Relaxed structures from a DFT study of COOH adsorbed on Ir(111) precovered with 1.9 (Cp) per nm²

They can include metastable forms and reference structures, such as a clean host or a free molecule. Learned potentials proposed many of the starting structures, and made any amorphous part.

A slab (C16H16Ir150O2), relaxed in rev-vdW-DF2 with the first 100 atoms held:
184
Lattice="13.643 0 0 -6.8215 11.8152 0 0 0 27.5" pbc="T T F"
Ir 1.364 0.788 6
Ir 4.093 0.788 6
Ir 6.821 0.788 6
Ir 9.55 0.788 6
Ir 12.279 0.788 6
Ir 0 3.151 6
Ir 2.729 3.151 6
Ir 5.457 3.151 6
Ir 8.186 3.151 6
Ir 10.914 3.151 6
Ir -1.364 5.514 6
Ir 1.364 5.514 6
Ir 4.093 5.514 6
Ir 6.822 5.514 6
Ir 9.55 5.514 6
Ir -2.729 7.877 6
Ir 0 7.877 6
Ir 2.729 7.877 6
Ir 5.457 7.877 6
Ir 8.186 7.877 6
Ir -4.093 10.24 6
Ir -1.364 10.24 6
Ir 1.364 10.24 6
Ir 4.093 10.24 6
Ir 6.822 10.24 6
Ir 0 0 8.228
Ir 2.729 0 8.228
Ir 5.457 0 8.228
Ir 8.186 0 8.228
Ir 10.914 0 8.228
Ir -1.364 2.363 8.228
Ir 1.364 2.363 8.228
Ir 4.093 2.363 8.228
Ir 6.822 2.363 8.228
Ir 9.55 2.363 8.228
Ir -2.729 4.726 8.228
Ir 0 4.726 8.228
Ir 2.729 4.726 8.228
Ir 5.457 4.726 8.228
Ir 8.186 4.726 8.228
Ir -4.093 7.089 8.228
Ir -1.364 7.089 8.228
Ir 1.364 7.089 8.228
Ir 4.093 7.089 8.228
Ir 6.821 7.089 8.228
Ir -5.457 9.452 8.228
Ir -2.729 9.452 8.228
Ir 0 9.452 8.228
Ir 2.729 9.452 8.228
Ir 5.457 9.452 8.228
Ir 0 1.575 10.456
Ir 2.729 1.575 10.456
Ir 5.457 1.575 10.456
Ir 8.186 1.575 10.456
Ir 10.914 1.575 10.456
Ir -1.364 3.938 10.456
Ir 1.364 3.938 10.456
Ir 4.093 3.938 10.456
Ir 6.822 3.938 10.456
Ir 9.55 3.938 10.456
Ir -2.729 6.301 10.456
Ir 0 6.301 10.456
Ir 2.729 6.301 10.456
Ir 5.457 6.301 10.456
Ir 8.186 6.301 10.456
Ir -4.093 8.665 10.456
Ir -1.364 8.665 10.456
Ir 1.364 8.665 10.456
Ir 4.093 8.665 10.456
Ir 6.821 8.665 10.456
Ir -5.457 11.027 10.456
Ir -2.729 11.027 10.456
Ir 0 11.027 10.456
Ir 2.729 11.027 10.456
Ir 5.457 11.027 10.456
Ir 1.364 0.788 12.684
Ir 4.093 0.788 12.684
Ir 6.821 0.788 12.684
Ir 9.55 0.788 12.684
Ir 12.279 0.788 12.684
Ir 0 3.151 12.684
Ir 2.729 3.151 12.684
Ir 5.457 3.151 12.684
Ir 8.186 3.151 12.684
Ir 10.914 3.151 12.684
Ir -1.364 5.514 12.684
Ir 1.364 5.514 12.684
Ir 4.093 5.514 12.684
Ir 6.822 5.514 12.684
Ir 9.55 5.514 12.684
Ir -2.729 7.877 12.684
Ir 0 7.877 12.684
Ir 2.729 7.877 12.684
Ir 5.457 7.877 12.684
Ir 8.186 7.877 12.684
Ir -4.093 10.24 12.684
Ir -1.364 10.24 12.684
Ir 1.364 10.24 12.684
Ir 4.093 10.24 12.684
Ir 6.822 10.24 12.684
Ir 0.018 0.001 14.924
Ir 8.192 0.002 14.91
Ir 9.545 2.349 14.894
Ir -1.362 2.373 14.903
Ir 1.367 2.37 14.898
Ir 4.095 2.379 14.914
Ir 6.836 2.358 14.906
Ir -2.725 4.72 14.892
Ir 0.001 4.718 14.91
Ir 2.732 4.729 14.916
Ir 5.438 4.72 14.904
Ir 8.184 4.728 14.889
Ir -4.074 7.1 14.945
Ir -1.371 7.083 14.906
Ir 1.38 7.088 14.907
Ir 4.082 7.081 14.908
Ir 6.822 7.1 14.897
Ir -2.739 9.448 14.901
Ir -5.452 9.457 14.91
Ir 0.003 9.461 14.897
Ir 2.739 9.47 14.909
Ir 5.466 9.456 14.899
Ir -4.106 11.812 14.908
Ir -1.361 11.813 14.903
Ir 4.084 11.811 14.909
Ir 5.442 1.583 17.048
Ir 10.939 1.591 17.044
Ir 9.506 3.938 17.047
Ir 0.005 6.343 17.037
Ir 5.486 6.315 17.049
Ir -2.707 11.042 17.044
Ir -0.011 1.597 17.083
Ir 2.73 1.567 17.055
Ir 1.351 3.924 17.145
Ir 6.834 3.95 17.062
Ir -2.717 6.303 17.125
Ir 8.176 6.264 17.052
Ir -1.353 8.665 17.064
Ir 1.364 8.656 17.05
Ir 4.106 8.678 17.065
Ir 6.801 8.652 17.148
Ir 5.444 11.036 17.052
Ir -1.381 3.947 17.218
Ir -0.029 11.012 17.154
Ir 8.173 1.599 17.27
Ir 4.111 3.924 17.28
Ir 2.726 6.335 17.269
Ir -4.078 8.658 17.259
Ir 2.745 11.011 17.28
Ir -5.473 11.062 17.283
C -1.85 4.55 19.043
C 1.854 4.224 19.198
O -2.413 5.666 19.237
C 7.325 8.93 19.195
C 0.486 11.318 19.197
C 7.505 0.984 19.274
C 8.91 1.287 19.316
C 3.237 3.661 19.28
C 4.196 4.732 19.314
C 2.038 5.706 19.271
C 3.442 6.019 19.309
C 8.707 8.362 19.266
C -3.976 9.431 19.309
C 7.515 10.413 19.28
C -4.724 10.719 19.32
C 1.866 10.745 19.278
C 2.831 11.81 19.318
H 6.734 1.642 19.677
H 3.425 2.667 19.688
H 1.259 6.357 19.672
H 8.905 7.361 19.654
H -2.978 9.338 19.739
H 2.046 9.749 19.684
H 6.742 11.065 19.69
H 9.33 2.192 19.755
H -1.228 2.971 19.813
H 5.192 4.656 19.752
H 3.859 6.925 19.751
H 6.56 8.48 19.84
H -0.282 10.875 19.844
H -4.303 11.621 19.765
H 3.824 11.723 19.761
H 1.094 3.784 19.853
O -1.621 3.807 20.147

A slab (C16H16Ir150O2), relaxed in rev-vdW-DF2 with the first 100 atoms held:
184
Lattice="13.643 0 0 -6.8215 11.8152 0 0 0 27.5" pbc="T T F"
Ir 1.364 0.788 6
Ir 4.093 0.788 6
Ir 6.821 0.788 6
Ir 9.55 0.788 6
Ir 12.279 0.788 6
Ir 0 3.151 6
Ir 2.729 3.151 6
Ir 5.457 3.151 6
Ir 8.186 3.151 6
Ir 10.914 3.151 6
Ir -1.364 5.514 6
Ir 1.364 5.514 6
Ir 4.093 5.514 6
Ir 6.822 5.514 6
Ir 9.55 5.514 6
Ir -2.729 7.877 6
Ir 0 7.877 6
Ir 2.729 7.877 6
Ir 5.457 7.877 6
Ir 8.186 7.877 6
Ir -4.093 10.24 6
Ir -1.364 10.24 6
Ir 1.364 10.24 6
Ir 4.093 10.24 6
Ir 6.822 10.24 6
Ir 0 0 8.228
Ir 2.729 0 8.228
Ir 5.457 0 8.228
Ir 8.186 0 8.228
Ir 10.914 0 8.228
Ir -1.364 2.363 8.228
Ir 1.364 2.363 8.228
Ir 4.093 2.363 8.228
Ir 6.822 2.363 8.228
Ir 9.55 2.363 8.228
Ir -2.729 4.726 8.228
Ir 0 4.726 8.228
Ir 2.729 4.726 8.228
Ir 5.457 4.726 8.228
Ir 8.186 4.726 8.228
Ir -4.093 7.089 8.228
Ir -1.364 7.089 8.228
Ir 1.364 7.089 8.228
Ir 4.093 7.089 8.228
Ir 6.821 7.089 8.228
Ir -5.457 9.452 8.228
Ir -2.729 9.452 8.228
Ir 0 9.452 8.228
Ir 2.729 9.452 8.228
Ir 5.457 9.452 8.228
Ir 0 1.575 10.456
Ir 2.729 1.575 10.456
Ir 5.457 1.575 10.456
Ir 8.186 1.575 10.456
Ir 10.914 1.575 10.456
Ir -1.364 3.938 10.456
Ir 1.364 3.938 10.456
Ir 4.093 3.938 10.456
Ir 6.822 3.938 10.456
Ir 9.55 3.938 10.456
Ir -2.729 6.301 10.456
Ir 0 6.301 10.456
Ir 2.729 6.301 10.456
Ir 5.457 6.301 10.456
Ir 8.186 6.301 10.456
Ir -4.093 8.665 10.456
Ir -1.364 8.665 10.456
Ir 1.364 8.665 10.456
Ir 4.093 8.665 10.456
Ir 6.821 8.665 10.456
Ir -5.457 11.027 10.456
Ir -2.729 11.027 10.456
Ir 0 11.027 10.456
Ir 2.729 11.027 10.456
Ir 5.457 11.027 10.456
Ir 1.364 0.788 12.684
Ir 4.093 0.788 12.684
Ir 6.821 0.788 12.684
Ir 9.55 0.788 12.684
Ir 12.279 0.788 12.684
Ir 0 3.151 12.684
Ir 2.729 3.151 12.684
Ir 5.457 3.151 12.684
Ir 8.186 3.151 12.684
Ir 10.914 3.151 12.684
Ir -1.364 5.514 12.684
Ir 1.364 5.514 12.684
Ir 4.093 5.514 12.684
Ir 6.822 5.514 12.684
Ir 9.55 5.514 12.684
Ir -2.729 7.877 12.684
Ir 0 7.877 12.684
Ir 2.729 7.877 12.684
Ir 5.457 7.877 12.684
Ir 8.186 7.877 12.684
Ir -4.093 10.24 12.684
Ir -1.364 10.24 12.684
Ir 1.364 10.24 12.684
Ir 4.093 10.24 12.684
Ir 6.822 10.24 12.684
Ir 5.456 0.002 14.913
Ir 8.187 0.015 14.918
Ir 9.537 2.349 14.894
Ir -1.365 2.369 14.894
Ir 1.366 2.362 14.891
Ir 4.106 2.358 14.897
Ir 6.825 2.365 14.909
Ir -0.013 4.726 14.894
Ir 2.73 4.725 14.895
Ir 5.476 4.726 14.917
Ir 8.175 4.728 14.901
Ir 10.91 4.724 14.891
Ir -1.377 7.106 14.937
Ir 1.364 7.093 14.879
Ir 4.092 7.107 14.911
Ir 6.826 7.1 14.895
Ir -0.013 9.448 14.905
Ir 2.744 9.448 14.904
Ir 8.187 9.442 14.931
Ir -2.728 9.453 14.916
Ir 5.456 9.457 14.913
Ir -4.087 11.809 14.899
Ir 4.109 11.807 14.904
Ir 6.808 11.808 14.92
Ir -4.08 7.106 14.951
Ir 9.541 3.925 17.017
Ir 0.037 11.006 17.038
Ir 2.717 11.034 17.043
Ir -5.457 11.076 17.04
Ir 0.006 1.601 17.08
Ir 2.72 1.596 17.068
Ir 5.436 1.587 17.144
Ir 10.929 1.581 17.053
Ir 1.369 3.941 17.082
Ir 4.056 3.951 17.052
Ir -2.743 6.259 17.101
Ir 0.048 6.307 17.058
Ir 2.708 6.287 17.072
Ir 5.453 6.289 17.053
Ir 8.164 6.312 17.068
Ir 1.362 8.64 17.061
Ir 6.818 8.646 17.14
Ir -2.743 11.061 17.124
Ir -1.361 3.939 17.191
Ir 8.203 1.551 17.278
Ir 6.807 3.976 17.27
Ir 4.063 8.639 17.274
Ir -4.1 8.665 17.292
Ir -1.33 8.664 17.285
Ir 5.462 11.06 17.284
C -1.788 4.484 19.039
C 5.955 1.883 19.193
O -2.475 5.524 19.246
C 6.313 8.946 19.193
C -2.73 10.56 19.184
C 7.335 1.308 19.276
C 8.303 2.372 19.309
C 6.155 3.365 19.273
C 7.561 3.663 19.308
C -3.426 8.276 19.341
C -1.934 8.309 19.34
C 4.936 8.369 19.273
C 3.964 9.428 19.312
C -3.894 9.63 19.281
C -1.528 9.682 19.276
C 6.11 10.429 19.276
C 4.701 10.723 19.314
H 7.52 0.318 19.696
H 5.383 4.021 19.678
H 7.992 4.567 19.741
H 4.756 7.37 19.673
H 2.97 9.332 19.75
H -4.847 9.963 19.689
H -0.572 10.045 19.655
H 6.865 11.096 19.695
H 5.185 1.454 19.847
H 9.297 2.29 19.752
H -0.872 3.049 19.801
H -3.969 7.446 19.792
H -1.348 7.514 19.798
H 7.074 8.496 19.844
H -2.758 11.466 19.802
H 4.277 11.623 19.762
O -1.415 3.797 20.134

A slab (C16H16Ir150O2), relaxed in rev-vdW-DF2 with the first 100 atoms held:
184
Lattice="13.643 0 0 -6.8215 11.8152 0 0 0 27.5" pbc="T T F"
Ir 1.364 0.788 6
Ir 4.093 0.788 6
Ir 6.821 0.788 6
Ir 9.55 0.788 6
Ir 12.279 0.788 6
Ir 0 3.151 6
Ir 2.729 3.151 6
Ir 5.457 3.151 6
Ir 8.186 3.151 6
Ir 10.914 3.151 6
Ir -1.364 5.514 6
Ir 1.364 5.514 6
Ir 4.093 5.514 6
Ir 6.822 5.514 6
Ir 9.55 5.514 6
Ir -2.729 7.877 6
Ir 0 7.877 6
Ir 2.729 7.877 6
Ir 5.457 7.877 6
Ir 8.186 7.877 6
Ir -4.093 10.24 6
Ir -1.364 10.24 6
Ir 1.364 10.24 6
Ir 4.093 10.24 6
Ir 6.822 10.24 6
Ir 0 0 8.228
Ir 2.729 0 8.228
Ir 5.457 0 8.228
Ir 8.186 0 8.228
Ir 10.914 0 8.228
Ir -1.364 2.363 8.228
Ir 1.364 2.363 8.228
Ir 4.093 2.363 8.228
Ir 6.822 2.363 8.228
Ir 9.55 2.363 8.228
Ir -2.729 4.726 8.228
Ir 0 4.726 8.228
Ir 2.729 4.726 8.228
Ir 5.457 4.726 8.228
Ir 8.186 4.726 8.228
Ir -4.093 7.089 8.228
Ir -1.364 7.089 8.228
Ir 1.364 7.089 8.228
Ir 4.093 7.089 8.228
Ir 6.821 7.089 8.228
Ir -5.457 9.452 8.228
Ir -2.729 9.452 8.228
Ir 0 9.452 8.228
Ir 2.729 9.452 8.228
Ir 5.457 9.452 8.228
Ir 0 1.575 10.456
Ir 2.729 1.575 10.456
Ir 5.457 1.575 10.456
Ir 8.186 1.575 10.456
Ir 10.914 1.575 10.456
Ir -1.364 3.938 10.456
Ir 1.364 3.938 10.456
Ir 4.093 3.938 10.456
Ir 6.822 3.938 10.456
Ir 9.55 3.938 10.456
Ir -2.729 6.301 10.456
Ir 0 6.301 10.456
Ir 2.729 6.301 10.456
Ir 5.457 6.301 10.456
Ir 8.186 6.301 10.456
Ir -4.093 8.665 10.456
Ir -1.364 8.665 10.456
Ir 1.364 8.665 10.456
Ir 4.093 8.665 10.456
Ir 6.821 8.665 10.456
Ir -5.457 11.027 10.456
Ir -2.729 11.027 10.456
Ir 0 11.027 10.456
Ir 2.729 11.027 10.456
Ir 5.457 11.027 10.456
Ir 1.364 0.788 12.684
Ir 4.093 0.788 12.684
Ir 6.821 0.788 12.684
Ir 9.55 0.788 12.684
Ir 12.279 0.788 12.684
Ir 0 3.151 12.684
Ir 2.729 3.151 12.684
Ir 5.457 3.151 12.684
Ir 8.186 3.151 12.684
Ir 10.914 3.151 12.684
Ir -1.364 5.514 12.684
Ir 1.364 5.514 12.684
Ir 4.093 5.514 12.684
Ir 6.822 5.514 12.684
Ir 9.55 5.514 12.684
Ir -2.729 7.877 12.684
Ir 0 7.877 12.684
Ir 2.729 7.877 12.684
Ir 5.457 7.877 12.684
Ir 8.186 7.877 12.684
Ir -4.093 10.24 12.684
Ir -1.364 10.24 12.684
Ir 1.364 10.24 12.684
Ir 4.093 10.24 12.684
Ir 6.822 10.24 12.684
Ir 2.712 0.01 14.947
Ir 5.455 0.011 14.895
Ir -1.361 2.382 14.913
Ir 1.374 2.357 14.898
Ir 4.089 2.366 14.911
Ir 6.813 2.364 14.901
Ir 9.55 2.372 14.897
Ir -2.725 4.726 14.91
Ir -0.011 4.719 14.909
Ir 2.742 4.723 14.91
Ir 5.44 4.727 14.922
Ir 8.188 4.726 14.902
Ir -4.078 7.078 14.903
Ir -1.37 7.08 14.896
Ir 1.366 7.101 14.908
Ir 4.099 7.105 14.905
Ir 6.819 7.098 14.901
Ir 0.017 9.439 14.911
Ir 2.73 9.45 14.915
Ir 5.455 9.433 14.922
Ir 8.184 9.447 14.892
Ir -2.727 9.454 14.889
Ir -6.812 11.807 14.908
Ir 1.368 11.812 14.899
Ir 4.087 11.811 14.895
Ir 1.353 3.946 17.04
Ir 0.013 6.306 17.041
Ir 2.727 6.292 17.043
Ir 8.166 6.31 17.048
Ir -0.028 11.043 17.049
Ir 5.454 11.063 17.038
Ir -0.009 1.567 17.062
Ir 5.481 1.559 17.147
Ir 8.181 1.579 17.068
Ir 10.911 1.553 17.053
Ir 9.521 3.925 17.149
Ir 6.843 3.953 17.056
Ir 5.477 6.317 17.082
Ir -4.047 8.662 17.051
Ir -1.378 8.681 17.063
Ir -5.466 11.028 17.132
Ir -2.719 10.992 17.053
Ir 2.719 11.064 17.143
Ir 6.847 8.669 17.212
Ir 2.714 1.571 17.265
Ir -1.347 3.913 17.277
Ir 4.106 3.974 17.283
Ir -2.736 6.322 17.27
Ir 1.331 8.662 17.273
Ir 4.103 8.668 17.278
C 7.343 9.249 19.039
C 4.957 1.844 19.192
C 10.038 4.219 19.195
O -5.752 10.371 19.241
C 2.687 10.484 19.191
C 3.573 1.281 19.268
C 2.618 2.355 19.314
C 4.774 3.327 19.276
C 3.371 3.64 19.322
C 11.418 3.646 19.274
C -1.261 4.712 19.315
C 10.233 5.7 19.274
C -2.006 6.003 19.313
C 1.962 8.202 19.319
C 3.452 8.216 19.326
C 1.508 9.566 19.267
C 3.878 9.588 19.279
H 3.373 0.282 19.661
H 1.622 2.264 19.749
H 11.599 2.648 19.677
H 5.555 3.973 19.68
H 9.465 6.36 19.68
H 0.548 9.9 19.662
H 4.823 9.943 19.69
H 5.725 1.391 19.831
H 9.268 3.773 19.837
H 2.958 4.544 19.773
H -0.268 4.625 19.759
H -1.589 6.91 19.753
H 1.396 7.382 19.763
H 4.027 7.408 19.78
H 6.749 7.654 19.798
H 2.677 11.377 19.829
O 7.132 8.492 20.138

A slab (C16H16Ir150O2), relaxed in rev-vdW-DF2 with the first 100 atoms held:
184
Lattice="13.643 0 0 -6.8215 11.8152 0 0 0 27.5" pbc="T T F"
Ir 1.364 0.788 6
Ir 4.093 0.788 6
Ir 6.821 0.788 6
Ir 9.55 0.788 6
Ir 12.279 0.788 6
Ir 0 3.151 6
Ir 2.729 3.151 6
Ir 5.457 3.151 6
Ir 8.186 3.151 6
Ir 10.914 3.151 6
Ir -1.364 5.514 6
Ir 1.364 5.514 6
Ir 4.093 5.514 6
Ir 6.822 5.514 6
Ir 9.55 5.514 6
Ir -2.729 7.877 6
Ir 0 7.877 6
Ir 2.729 7.877 6
Ir 5.457 7.877 6
Ir 8.186 7.877 6
Ir -4.093 10.24 6
Ir -1.364 10.24 6
Ir 1.364 10.24 6
Ir 4.093 10.24 6
Ir 6.822 10.24 6
Ir 0 0 8.228
Ir 2.729 0 8.228
Ir 5.457 0 8.228
Ir 8.186 0 8.228
Ir 10.914 0 8.228
Ir -1.364 2.363 8.228
Ir 1.364 2.363 8.228
Ir 4.093 2.363 8.228
Ir 6.822 2.363 8.228
Ir 9.55 2.363 8.228
Ir -2.729 4.726 8.228
Ir 0 4.726 8.228
Ir 2.729 4.726 8.228
Ir 5.457 4.726 8.228
Ir 8.186 4.726 8.228
Ir -4.093 7.089 8.228
Ir -1.364 7.089 8.228
Ir 1.364 7.089 8.228
Ir 4.093 7.089 8.228
Ir 6.821 7.089 8.228
Ir -5.457 9.452 8.228
Ir -2.729 9.452 8.228
Ir 0 9.452 8.228
Ir 2.729 9.452 8.228
Ir 5.457 9.452 8.228
Ir 0 1.575 10.456
Ir 2.729 1.575 10.456
Ir 5.457 1.575 10.456
Ir 8.186 1.575 10.456
Ir 10.914 1.575 10.456
Ir -1.364 3.938 10.456
Ir 1.364 3.938 10.456
Ir 4.093 3.938 10.456
Ir 6.822 3.938 10.456
Ir 9.55 3.938 10.456
Ir -2.729 6.301 10.456
Ir 0 6.301 10.456
Ir 2.729 6.301 10.456
Ir 5.457 6.301 10.456
Ir 8.186 6.301 10.456
Ir -4.093 8.665 10.456
Ir -1.364 8.665 10.456
Ir 1.364 8.665 10.456
Ir 4.093 8.665 10.456
Ir 6.821 8.665 10.456
Ir -5.457 11.027 10.456
Ir -2.729 11.027 10.456
Ir 0 11.027 10.456
Ir 2.729 11.027 10.456
Ir 5.457 11.027 10.456
Ir 1.364 0.788 12.684
Ir 4.093 0.788 12.684
Ir 6.821 0.788 12.684
Ir 9.55 0.788 12.684
Ir 12.279 0.788 12.684
Ir 0 3.151 12.684
Ir 2.729 3.151 12.684
Ir 5.457 3.151 12.684
Ir 8.186 3.151 12.684
Ir 10.914 3.151 12.684
Ir -1.364 5.514 12.684
Ir 1.364 5.514 12.684
Ir 4.093 5.514 12.684
Ir 6.822 5.514 12.684
Ir 9.55 5.514 12.684
Ir -2.729 7.877 12.684
Ir 0 7.877 12.684
Ir 2.729 7.877 12.684
Ir 5.457 7.877 12.684
Ir 8.186 7.877 12.684
Ir -4.093 10.24 12.684
Ir -1.364 10.24 12.684
Ir 1.364 10.24 12.684
Ir 4.093 10.24 12.684
Ir 6.822 10.24 12.684
Ir 0.02 -0.001 14.916
Ir 5.456 0.006 14.902
Ir 8.19 0.015 14.905
Ir 10.916 0.003 14.89
Ir -1.365 2.375 14.902
Ir 1.363 2.367 14.894
Ir 4.099 2.36 14.902
Ir 6.824 2.367 14.909
Ir 9.539 2.355 14.89
Ir -2.728 4.724 14.89
Ir -0.007 4.731 14.915
Ir 2.73 4.743 14.92
Ir 5.472 4.724 14.912
Ir 8.173 4.724 14.903
Ir -4.074 7.099 14.95
Ir -1.367 7.081 14.921
Ir 1.369 7.092 14.907
Ir 4.08 7.084 14.906
Ir 6.827 7.095 14.892
Ir -2.739 9.444 14.908
Ir 0.013 9.45 14.912
Ir 2.716 9.443 14.903
Ir -5.451 9.453 14.91
Ir 5.466 9.451 14.902
Ir -4.102 11.806 14.901
Ir 9.539 3.927 17.015
Ir 4.121 8.688 17.046
Ir -2.71 11.045 17.047
Ir -0.005 11.015 17.049
Ir -0.004 1.6 17.084
Ir 2.72 1.591 17.069
Ir 10.925 1.556 17.064
Ir 1.372 3.899 17.063
Ir 4.073 3.942 17.053
Ir -2.729 6.293 17.124
Ir 0.014 6.316 17.124
Ir 5.47 6.309 17.063
Ir 8.171 6.29 17.052
Ir -1.37 8.688 17.051
Ir 6.798 8.651 17.147
Ir 2.75 11.047 17.065
Ir 5.429 11.047 17.052
Ir 5.429 1.563 17.156
Ir -1.383 3.937 17.22
Ir 8.201 1.55 17.276
Ir 6.809 3.965 17.274
Ir 2.753 6.285 17.271
Ir -4.077 8.663 17.27
Ir 1.368 8.703 17.266
Ir -5.474 11.066 17.274
C -1.918 4.495 19.039
C 5.953 1.868 19.199
O -2.524 5.593 19.232
C 0.505 6.62 19.188
C 7.322 8.933 19.194
C 7.332 1.291 19.278
C 8.302 2.352 19.314
C 6.156 3.35 19.276
C 7.563 3.646 19.313
C 1.876 6.032 19.273
C 2.853 7.086 19.307
C 0.714 8.097 19.268
C 2.123 8.385 19.302
C 8.71 8.377 19.272
C -3.984 9.457 19.313
C 7.499 10.417 19.274
C -4.744 10.738 19.318
H 7.512 0.295 19.684
H 5.388 4.008 19.685
H 7.995 4.547 19.75
H 2.043 5.032 19.677
H 3.847 6.992 19.747
H 8.917 7.383 19.672
H -0.05 8.758 19.68
H 2.558 9.287 19.734
H -2.987 9.379 19.749
H 6.715 11.063 19.672
H 5.185 1.43 19.849
H 9.296 2.264 19.753
H -1.209 2.961 19.831
H -0.274 6.199 19.832
H 6.558 8.481 19.838
H -4.336 11.648 19.759
O -1.673 3.768 20.147
